[HSE06] Mn2AlCr3S8 in R-3m: calculated band gap = 2.32 eV
[HSE06] Au₂SrSiSe₄ in I222: calculated band gap = 1.35 eV
[r²SCAN] HfMg₆S₈ in Fm3̄m: calculated band gap = 2.77 eV
[r²SCAN] Ru₃Ge₇ in Im3̄m: calculated band gap = 0.00 eV
[DD-RSH-CAM with spin-orbit coupling] HfZnN₂ in P3m1: calculated band gap = 3.56 eV
[r²SCAN] RuHoGe in Pnma (remark: 4f levels left out): calculated band gap = 0.00 eV
[HSE06] Ruddlesden–Popper TiLaNaO₄: calculated band gap = 4.25 eV
[an optimally tuned hybrid with spin-orbit coupling] SnPbS₃ in Pnma: calculated band gap = 1.62 eV; vs observed: band gap 1.05 eV (orthorhombic)